Computed values

MS0 predicts that MoCo₂ in #227 has a cell volume per atom of 12 A^3/atom.
DFT (r2SCAN) predicts that Ti₄CoCu₃ in #99 (remark: without LO-TO splitting) has a maximum zone-center phonon frequency (no LO-TO splitting) of 302 cm^-1.
hybrid DFT (HSE06) predicts that WZnAl2 in I-4m2 (-2% biaxial strain in the (001) plane) has an elastic strain energy of 14.76 meV atom⁻¹ and a mean biaxial stress (tension positive) of -8.452 GPa.
DFT (r2SCAN) predicts that CdHg₅S₂Se₄ in #1 has a longest Se bond length in the first coordination shell of 2.680 angstrom.
DFT (PBEsol) predicts that WAg2Ni in P4/mmm has a cell volume per atom of 15 A^3/atom.
DFT (r2SCAN) predicts that YCuIn in #194 has an elastic stiffness constant C33 of 93.02 GPa, an elastic stiffness constant C44 of 48.73 GPa, a Drude ħω_p (rms average over x, y and z) of 5.025 eV, a basal-plane Drude plasma energy ħω_p of 4.043 eV, an intraband plasma energy for polarisation parallel to the c axis of 6.562 eV and a ρ × λ (directional average) of 12.94 10⁻¹⁶ Ω m².
DFT (PBEsol) predicts that Pb3Sn3SeS5 in Cm (remark: without LO-TO splitting) has a maximum zone-center phonon frequency (no LO-TO splitting) of 224 cm^-1.
PET-OMat-S (machine-learned potential) gives ordered Rh₅Zn₀.₅Cd₀.₅ in #139 a K0 of 203 GPa.